* bare Co(0001) surface, surface Co atom (bonded to H and 9 Co, and to Si of the adsorbate; 0.1 Å above the adsorbate-free surface's top heavy atom) beside the adsorbed product of the step SiH2Cl* → SiH2* + Cl* (earlier: SiH2Cl2 dissociates at its bond to Cl), coverage 1.19 per nm²: RPBE ΔSCF on r2SCAN+rVV10 geometries (remark: its lab check passed, but had no case like this; its calibration, in a metal, may not carry over; the product may have lower forms; about the mean of a spin-split line) BE(Co 2p3/2) relative to the Fermi edge with single-line experimental calibration 778.29 eV